Computed values

| Compound | System | Method | Remark | Adsorption energy (negative if bound) [eV] |
|---|---|---|---|---|
| NEtMe2 adsorbed on hydroxylated α-Al2O3(0001), with 15.3 bridging OH per nm² | non-dissociative adsorption, θ = 0.73 nm⁻² | RPBE-D3//r2SCAN+rVV10 | not checked against measurements | -0.74 |
| Ir(MeCp)(cod) adsorbed on Ir(111) precovered with 5.6 NH per nm² | 1.61 nm² cell, cod: 1,5-cyclooctadiene | rev-vdW-DF2 | this method missed its lab check on clean surfaces; the layer has a lower arrangement that the search missed; the search may have missed a lower arrangement of the layer | -1.08 |
| Hf(NEtMe)4 adsorbed on bare Co(0001) | coverage 0.68 per nm², intact | vdW-DF2 | the same calculation in r2SCAN+rVV10 missed its lab check | -0.95 |
| trisilylamine adsorbed on fluorinated monoclinic HfO2(001), with 7.6 bridging F per nm² | coverage 0.95 per nm², intact | r2SCAN+rVV10 | not checked against measurements; one of several forms of this termination; the surface is metastable, as it has a lower form; at best metastable, as a reacted form is lower in r2SCAN+rVV10 | -1.00 |